Calculated properties

formula & space group & case & theory & remark & result \\
\hline
orthorhombic PtNiGeSi & Pmc2$_{1}$, no. 26 & - & PW91 & - & DOS near E$_{F}$ (about ±0.2 eV) 0.254 states/eV per atom \\
rhombohedral ordered InP$_{0.5}$Sb$_{0.5}$ & R3m, no. 160 & - & PBE & doubtful & DOS near E$_{F}$ (about ±0.2 eV) 0.047 states/eV per atom \\
HfTiSi2 & P21/m & - & PBEsol & - & DOS near E$_{F}$ (about ±0.2 eV) 0.286 states/eV per atom \\
hexagonal Pt$_{2}$Sn$_{3}$ & P6$_{3}$/mmc, no. 194 & - & PBEsol & - & DOS near E$_{F}$ (about ±0.2 eV) 0.334 states/eV per atom \\
orthorhombic TiNb$_{2}$N$_{3}$ & Cmcm, no. 63 & (010) facet, t$_{film}$ = 7.6 Å & PBEsol & - & DOS near E$_{F}$ (about ±0.2 eV) 0.467 states/eV per atom \\
IrPt2 & Immm & (001) surface, 16.7 Å film & PBE & - & DOS near E$_{F}$ (about ±0.2 eV) 1.786 states/eV per atom \\
D019 Fe$_{3}$Ga & - & (0001) facet, t$_{film}$ = 6.2 Å & PBE & - & DOS near E$_{F}$ (about ±0.2 eV) 0.979 states/eV per atom; spin polarization ratio near the Fermi energy -24.97 %; maximum local spin moment 2.265 μ_B \\
BaSi2 & - & (11-20) film, about 10 Å thick, with Ca for the outermost Ba & PBEsol & - & DOS near E$_{F}$ (about ±0.2 eV) 0.371 states/eV per atom \\
orthorhombic iron monoboride & Pnma, no. 62 & (001) facet, t$_{film}$ = 4.0 Å & PBEsol & - & DOS near E$_{F}$ (about ±0.2 eV) 0.412 states/eV per atom; spin polarization ratio near the Fermi energy -34.07 %; maximum local spin moment 2.309 μ_B \\
Sc$_{2}$Al & - & (10$\bar{1}$0)-cut slab, approximately 13 Å thick, with Li on the outermost Sc sites & PBE & - & DOS near E$_{F}$ (about ±0.2 eV) 1.121 states/eV per atom \\
tetragonal Zr$_{2}$Ga & I4/mcm, no. 140 & (101) facet, t$_{film}$ = 4.2 Å & r2SCAN & - & DOS near E$_{F}$ (about ±0.2 eV) 1.247 states/eV per atom \\
C54 TiGe2 & Fddd & - & MS2 & - & DOS near E$_{F}$ (about ±0.2 eV) 0.354 states/eV per atom \\
monoclinic NiAl$_{5}$ & P2/m, no. 10 & (001) facet, t$_{film}$ = 13.1 Å & PBEsol & doubtful: the cells may differ in a second way, such as a distortion that only some of them made, so their differences needn't come from the stated change & DOS near E$_{F}$ (about ±0.2 eV) 0.462 states/eV per atom \\
tetragonal LaNiBP & P4/nmm, no. 129 & - & r2SCAN & - & DOS near E$_{F}$ (about ±0.2 eV) 0.303 states/eV per atom \\
monoclinic HfVTe$_{4}$ & P2/m, no. 10 & isolated sheet, 2 ML & PBE+D3(BJ) & - & DOS near E$_{F}$ (about ±0.2 eV) 0.495 states/eV per atom; spin polarization ratio near the Fermi energy 54.37 %; maximum local spin moment 1.456 μ_B \\
Mo & - & (001) film, about 8 Å thick, with Au for the outermost Mo & LDA & - & DOS near E$_{F}$ (about ±0.2 eV) 0.951 states/eV per atom \\
δ-hafnium mononitride & - & (001) facet, t$_{film}$ = 4.5 Å & PBEsol & - & DOS near E$_{F}$ (about ±0.2 eV) 0.479 states/eV per atom \\
MoGeSi & I4mm & (100) surface, 6.6 Å film & PBE & - & DOS near E$_{F}$ (about ±0.2 eV) 0.773 states/eV per atom \\
trigonal germanium(IV) selenide & P$\bar{3}$m1, no. 164 & isolated sheet, 4 ML & PBE & - & DOS near E$_{F}$ (about ±0.2 eV) 0.277 states/eV per atom \\
orthorhombic TaWGeSi$_{3}$ & Amm2, no. 38 & (010) facet, t$_{film}$ = 4.6 Å & PBEsol & - & DOS near E$_{F}$ (about ±0.2 eV) 0.802 states/eV per atom \\
L12 ScAl3 & Pm-3m & (111) surface, 9.4 Å film & PBE & doubtful & DOS near E$_{F}$ (about ±0.2 eV) 0.481 states/eV per atom \\
MoCrC2 & P-3m1 & (10-10) surface, 4.9 Å film & PBE & doubtful & DOS near E$_{F}$ (about ±0.2 eV) 0.872 states/eV per atom \\
monoclinic PdNiGeSi & P2$_{1}$/m, no. 11 & - & PBEsol & - & DOS near E$_{F}$ (about ±0.2 eV) 0.344 states/eV per atom \\
HfAl & - & (11$\bar{2}$0)-cut slab, approximately 8 Å thick, with Mg on the outermost Al sites & PBE & doubtful & DOS near E$_{F}$ (about ±0.2 eV) 0.931 states/eV per atom \\